{"formula": "tetragonal Ba2CaSiO5", "sg": "P-42m, #111", "xc": "r²SCAN+D4", "average ε∞": 3.308, "directionally averaged long-wavelength refractive index": 1.819, "birefringence (ne − no)": -0.005}
{"formula": "monoclinic ordered AgSe0.5S0.5", "sg": "Cm, #8", "xc": "AM05", "near-Fermi-level density of states (DOS, window half-width ≈ 0.4 eV) [states/eV per atom]": 0.362, "alloy formation enthalpy from the C2/m parent compounds AgSe and AgS [meV per atom]": 0.707}
{"formula": "rhombohedral ordered ZnS0.25Se0.25Te0.5", "sg": "R3m, #160", "xc": "TASK", "hole effective mass (harmonic mean over directions) [m₀]": 0.330}
{"formula": "α-molybdenum diboride", "sg": "P6/mmm, #191", "xc": "PBEsol", "near-Fermi-level density of states (DOS, window half-width ≈ 0.4 eV) [states/eV per atom]": 0.478}
{"formula": "rhombohedral Sc2PdAl3", "sg": "R-3m, #166", "xc": "MACE-MPA-0 (machine-learned potential)", "Voigt–Reuss–Hill shear modulus [GPa]": 60.45, "Young's modulus E in the Hill approximation [GPa]": 151.8, "second-order elastic constant C11 [GPa]": 183.3, "second-order elastic constant C12 [GPa]": 64.90, "second-order elastic constant C13 [GPa]": 63.31, "second-order elastic constant C33 [GPa]": 180.9}
{"formula": "Cu3AsSe3S", "sg": "R3m", "case": "at 1 GPa", "xc": "HSE06", "atomic volume [Å^3/atom]": 20.5}
{"formula": "tetragonal ZnPdCu2", "sg": "P4/mmm, #123", "xc": "WC", "near-Fermi-level density of states (DOS, window half-width ≈ 0.4 eV) [states/eV per atom]": 0.230, "highest phonon frequency at q = 0 for the cell used in the calculation [1/cm]": 257.7}
{"formula": "tetragonal YCo2P2", "sg": "I4/mmm, #139", "case": "-0.8% (100) biaxial strain", "xc": "OFR2", "net magnetic moment μ [μB/atom]": 0.28}